formula & space group & case & functional & result \\
\hline
ZnSbF$_7$ & #74 & - & DFT-r2SCAN & mean on-site force constant Φ$_{ii}$ of Zn 190 N/m; mean on-site force constant Φ$_{ii}$ of Sb 810 N/m; mean on-site force constant Φ$_{ii}$ of F 157 N/m \\
Cs2PdCl4 & P4/mmm & at 300 K & r2SCAN+rVV10 & κ$_L$ along a 0.70 W/mK; lattice thermal conductivity along the b axis 0.70 W/mK; κ$_L$ along c 0.93 W/mK \\